Calculated properties

formula; system; theory; remark; contrib. of named motion to band [%]
α-cristobalite SiO2(101) with 4.9 single silanols per nm²; "band of the symmetric B-Cl stretch of Cl bonded to B (mixed with the skeletal bend at B bonded to two Cl and O; motion of the slab's own bonds; one mode per cell) at the reacting site after the step O-H* + BCl3 → O-BCl2* + HCl, 1.6 nm² cell"; r2SCAN+rVV10; "the product may have lower forms; less sure, as it couples to atoms that were held"; 55